Computed values

formula	symmetry	functional	enthalpy of formation [eV atom⁻¹]
Au9VNb2	P-3m1	MACE-MPA-0 (machine-learned potential)	0.15